[hybrid DFT (HSE06)] FeSeS (space group P21/c): calculated smallest direct band-gap energy Eg,dir = 2.36 eV
[DFT (PBEsol)] rhombohedral Ti5In2C3 (space group R-3m, rhombohedral): theoretical density = 6.12 g/cm3, energy relative to competing phases = 1 meV atom⁻¹, density of states at the Fermi level = 0.30 per eV per atom
[DFT (r2SCAN)] rhombohedral LaAlO3: net spin moment = 0.0 Bohr magnetons per atom
[DFT (r2SCAN)] Ba7Cd2Zn4Hf4O21 (space group C2/m): bulk modulus B0 = 131 GPa
[r2SCAN's bands fitted to HSE06's (with spin-orbit coupling)] Pb2TeSe (space group R-3m), temperature: 900, bands: hse06, carriers: electrons, doping: 19: energy gap Eg of the band structure used, at the HSE06+SOC level = 0.21 eV
[r2SCAN+D4] AsBrF2 (space group Pca21): heat of formation = -1.6 eV atom⁻¹
[r2SCAN+rVV10] perovskite-type YRh3B (space group Pm-3m), (310) surface: γ_surf = 2.7 J m⁻²
[DFT (r2SCAN)] cubic La3Bi3O11 (space group Pn-3, cubic), (111) facet: γ_surf = 0.4 J m⁻²
[hybrid DFT (HSE06)] monoclinic Sr2PbSnO6 (space group P2_1/c, monoclinic): cell volume per atom = 14 Å³/atom
[r2SCAN+rVV10] orthorhombic Mg2PbAs2 (space group Pnma, orthorhombic): r2SCAN-BTE phonon thermal conductivity at room temperature, maximised over all directions = 2.53 W/mK
[hybrid DFT (HSE06)] hexagonal SiAs2O7 (space group P6_3/m, hexagonal): net spin moment = 0.0 Bohr magnetons per atom
[DFT (r2SCAN)] rhombohedral Li2Ca2Cu3Zn12 (space group R-3m, rhombohedral), (01-11) facet: γ_surf = 1.1 J m⁻²